Calculated properties

amorphous-phase In₂O₃, In atom (bonded to 6 O; 3.88 Å from the defect) at an O vacancy with one H 3.3 Å away (charge -1; as H on metal; the missing O was bonded to 3 In; the metals nearest to the vacant site are In at 1.4 Å, In at 1.9 Å, In at 2.3 Å, In at 3.1 Å and In at 3.8 Å) by DFT (r2SCAN) (remark: such values missed their lab check, which had only other elements; a learned potential made the glass; metals trap two of the electrons, and in HSE06 such forms are almost never as stable as charge +1; the sign means little, as η is near 1) -> C_Q (e²qQ/h) of ¹¹⁵In -153 MHz, asymmetry parameter of the nuclear quadrupole interaction 1
In-Zn-O in the amorphous phase (In:Zn at. ratio 2:1), In atom (with a share of the trapped electrons; neighbours O at 2.16, 2.17 and 2.19 Å; H at 1.91 Å; nearest metal In at 2.91 Å; 1.56 Å from the defect) at an O vacancy with one H 2.5 Å away (charge -1; as H on metal; the missing O was bonded to 4 In; the metals nearest to the vacant site are In at 1.6 Å, In at 1.9 Å, In at 2.4 Å, In at 2.6 Å and Zn at 3.6 Å) by DFT (r2SCAN) (remark: such values missed their lab check, which had only other elements; a learned potential made the glass; it may ionize in a larger cell; metals trap two of the electrons, and in HSE06 such forms are almost never as stable as charge +1) -> C_Q (e²qQ/h) of ¹¹⁵In 169 MHz, asymmetry parameter of the nuclear quadrupole interaction 0.44
a-In–Ga–Zn–O with cation ratio In:Ga:Zn = 1:3:2, In atom (bonded to 4 O; 3.70 Å from the defect) at an O vacancy holding one H (charge -1; as H on metal; the missing O was bonded to 2 Ga and 1 Zn; nearest metals Ga at 1.5 Å, Ga at 1.7 Å, Zn at 2.3 Å, Ga at 3.2 Å and Ga at 3.3 Å) by DFT (r2SCAN) (remark: such values missed their lab check, which had only other elements; a learned potential made the glass; metals trap two of the electrons, and in HSE06 such forms are almost never as stable as charge +1) -> C_Q (e²qQ/h) of ¹¹⁵In -159 MHz, asymmetry parameter of the nuclear quadrupole interaction 0.58
a-In–Ga–Zn–O with cation ratio In:Ga:Zn = 3:1:1, In atom (bonded to 4 O; to 5 O without the defect; 2.86 Å from the defect) at an O vacancy holding one H (charge +1; as H on metal; the missing O was bonded to 2 In, 1 Ga and 1 Zn; nearest metals Ga at 1.8 Å, Zn at 2.3 Å, In at 2.6 Å, In at 2.9 Å and In at 3.1 Å) by DFT (r2SCAN) (remark: such values missed their lab check, which had only other elements; a learned potential made the glass) -> C_Q (e²qQ/h) of ¹¹⁵In -344 MHz, asymmetry parameter of the nuclear quadrupole interaction 0.55
In-Ga-O in the amorphous phase (In:Ga at. ratio 3:1), In atom (bonded to 6 O; 3.39 Å from the defect) at an O vacancy holding two H (charge 0; as two H on metals; the missing O was bonded to 3 In and 1 Ga; nearest metals In at 2.1 Å, Ga at 2.2 Å, In at 2.3 Å, In at 2.4 Å and In at 3.3 Å) by LAK on r2SCAN geometries (remark: such values missed their lab check, which had only other elements; a learned potential made the glass) -> C_Q (e²qQ/h) of ¹¹⁵In 117 MHz
In-Ga-O in the amorphous phase (In:Ga at. ratio 2:1), In atom (bonded to 5 O; 3.94 Å from the defect) at an O vacancy (charge +2; the missing O was bonded to 3 In; nearest metals In at 2.3 Å, In at 2.6 Å, Ga at 2.9 Å, In at 3.3 Å and Ga at 3.4 Å) by DFT (r2SCAN) (remark: such values missed their lab check, which had only other elements; a learned potential made the glass) -> C_Q (e²qQ/h) of ¹¹⁵In 112 MHz, asymmetry parameter of the nuclear quadrupole interaction 0.25
amorphous InGaZnO4 (cooled at 3 K/ps), In atom (bonded to 5 O; 3.66 Å from the defect) at interstitial H (charge +1; as a hydroxyl; nearest metals Ga at 2.5 Å, In at 2.7 Å, Ga at 2.9 Å, In at 3.1 Å and Zn at 3.1 Å) by HSE06 on r2SCAN geometries (remark: such values missed their lab check, which had only other elements; a learned potential made the glass) -> C_Q (e²qQ/h) of ¹¹⁵In 400 MHz
In-Zn-O in the amorphous phase (In:Zn at. ratio 1:2), In atom (bonded to 6 O at 2.11 to 2.27 Å) (the higher in coupling of 2 such), quenched, defect-free, sample ID 3 by LAK on r2SCAN geometries (remark: such values missed their lab check, which had only other elements; a learned potential made the glass) -> C_Q (e²qQ/h) of ¹¹⁵In 181 MHz
amorphous In-Zn oxide (In:Zn = 5:1), In atom (bonded to 4 O at 2.03 to 2.16 Å), defect-free, quenched sample 4 by r2SCAN with semicore states (remark: such values missed their lab check, which had only other elements; a learned potential made the glass) -> C_Q (e²qQ/h) of ¹¹⁵In 274 MHz
a-In–Ga–Zn–O with cation ratio In:Ga:Zn = 2:1:3, In atom (bonded to 6 O at 2.10 to 2.30 Å), quenched, defect-free, sample ID 3 by LAK on r2SCAN geometries (remark: such values missed their lab check, which had only other elements; a learned potential made the glass) -> C_Q (e²qQ/h) of ¹¹⁵In -141 MHz
a-In–Ga–Zn–O with cation ratio In:Ga:Zn = 1:4:1, In atom (bonded to 6 O; 3.96 Å from the defect) at interstitial H (charge +1; as a hydroxyl; nearest metals Ga at 2.4 Å, In at 2.7 Å, Ga at 3.0 Å, Zn at 3.1 Å and Ga at 3.4 Å) by LAK on r2SCAN geometries (remark: such values missed their lab check, which had only other elements; a learned potential made the glass; the sign means little, as η is near 1) -> C_Q (e²qQ/h) of ¹¹⁵In 135 MHz
amorphous In-Ga-Zn oxide (In:Ga:Zn = 3:2:1), In atom (bonded to 6 O; 3.71 Å from the defect) at an O vacancy holding one H (charge +1; as H on metal; the missing O was bonded to 4 In; nearest metals In at 2.0 Å, In at 2.2 Å, In at 2.2 Å, In at 2.3 Å and Ga at 3.3 Å) by HSE06 on r2SCAN geometries (remark: such values missed their lab check, which had only other elements; a learned potential made the glass) -> C_Q (e²qQ/h) of ¹¹⁵In 273 MHz
In-Zn-O in the amorphous phase (In:Zn at. ratio 1:1), In atom (bonded to 5 O at 2.10 to 2.22 Å) (the higher in coupling of 2 such), quenched, defect-free, sample ID 7 by LAK on r2SCAN geometries (remark: such values missed their lab check, which had only other elements; a learned potential made the glass) -> C_Q (e²qQ/h) of ¹¹⁵In 226 MHz
a-In–Ga–Zn–O with cation ratio In:Ga:Zn = 2:3:1, In atom (bonded to 6 O at 2.04 to 2.63 Å), quenched, defect-free, sample ID 4 by r2SCAN with semicore states (remark: such values missed their lab check, which had only other elements; a learned potential made the glass) -> C_Q (e²qQ/h) of ¹¹⁵In -237 MHz
In-Ga-O in the amorphous phase (In:Ga at. ratio 1:1), In atom (bonded to 5 O; 3.74 Å from the defect) at an O vacancy with one H 3.4 Å away (charge -1; as H on metal; the missing O was bonded to 3 In and 1 Ga; the metals nearest to the vacant site are In at 1.5 Å, In at 2.0 Å, Ga at 2.2 Å, In at 3.3 Å and Ga at 3.6 Å) by HSE06 on r2SCAN geometries (remark: such values missed their lab check, which had only other elements; a learned potential made the glass; metals trap two of the electrons, and in HSE06 such forms are almost never as stable as charge +1) -> C_Q (e²qQ/h) of ¹¹⁵In 144 MHz
a-In–Ga–Zn–O with cation ratio In:Ga:Zn = 4:1:1, In atom (bonded to 6 O; to 5 O without the defect; 3.92 Å from the defect) at an O vacancy (charge 0; the missing O was bonded to 4 In; nearest metals In at 1.9 Å, In at 2.2 Å, In at 2.3 Å, In at 2.7 Å and In at 3.9 Å) by DFT (r2SCAN) (remark: such values missed their lab check, which had only other elements; a learned potential made the glass; the sign means little, as η is near 1) -> C_Q (e²qQ/h) of ¹¹⁵In -203 MHz, asymmetry parameter of the nuclear quadrupole interaction 0.90
a-In–Ga–Zn–O with cation ratio In:Ga:Zn = 2:1:2, In atom (bonded to 4 O; 3.92 Å from the defect) at interstitial H (charge -1; as H on metal; nearest metals Zn at 1.7 Å, Ga at 2.0 Å, Zn at 2.0 Å, Ga at 3.1 Å and Zn at 3.2 Å) by LAK on r2SCAN geometries (remark: such values missed their lab check, which had only other elements; a learned potential made the glass; usually not the lowest form at this charge) -> C_Q (e²qQ/h) of ¹¹⁵In 275 MHz
a-In–Ga–Zn–O with cation ratio In:Ga:Zn = 5:1:6, In atom (bonded to 5 O; 3.33 Å from the defect) at interstitial H (charge +1; as a hydroxyl; nearest metals Ga at 2.4 Å, In at 2.6 Å, Zn at 2.9 Å, In at 3.1 Å and In at 3.2 Å) by HSE06 on r2SCAN geometries (remark: such values missed their lab check, which had only other elements; a learned potential made the glass; the sign means little, as η is near 1) -> C_Q (e²qQ/h) of ¹¹⁵In 188 MHz
In-Zn-O in the amorphous phase (In:Zn at. ratio 1:3), In atom (bonded to 6 O; 3.85 Å from the defect) at an O vacancy holding one H (charge -1; as H on metal; the missing O was bonded to 1 In and 3 Zn; nearest metals Zn at 1.9 Å, Zn at 2.1 Å, Zn at 2.1 Å, In at 2.2 Å and Zn at 3.1 Å) by HSE06 on r2SCAN geometries (remark: such values missed their lab check, which had only other elements; a learned potential made the glass; it may ionize in a larger cell; metals trap two of the electrons, and in HSE06 such forms are almost never as stable as charge +1) -> C_Q (e²qQ/h) of ¹¹⁵In -223 MHz
In-Ga-O in the amorphous phase (In:Ga at. ratio 1:2), In atom (bonded to 6 O; 2.68 Å from the defect) at interstitial H (charge -1; as H on metal; nearest metals Ga at 1.5 Å, In at 2.7 Å, Ga at 2.8 Å, Ga at 3.5 Å and Ga at 3.6 Å) by LAK on r2SCAN geometries (remark: such values missed their lab check, which had only other elements; a learned potential made the glass; usually not the lowest form at this charge; includes a lasting rearrangement of the glass) -> C_Q (e²qQ/h) of ¹¹⁵In -172 MHz
In-Ga-O in the amorphous phase (In:Ga at. ratio 1:5), In atom (bonded to 5 O at 2.07 to 2.16 Å), quenched, defect-free, sample ID 8 by r2SCAN with semicore states (remark: such values missed their lab check, which had only other elements; a learned potential made the glass) -> C_Q (e²qQ/h) of ¹¹⁵In 226 MHz
a-In–Ga–Zn–O with cation ratio In:Ga:Zn = 1:2:1, In atom (bonded to 5 O at 2.04 to 2.19 Å), quenched, defect-free, sample ID 8 by LAK on r2SCAN geometries (remark: such values missed their lab check, which had only other elements; a learned potential made the glass) -> C_Q (e²qQ/h) of ¹¹⁵In 285 MHz
a-In–Ga–Zn–O with cation ratio In:Ga:Zn = 2:1:1, In atom (bonded to 6 O at 2.16 to 2.36 Å), quenched, defect-free, sample ID 8 by r2SCAN with semicore states (remark: such values missed their lab check, which had only other elements; a learned potential made the glass) -> C_Q (e²qQ/h) of ¹¹⁵In -193 MHz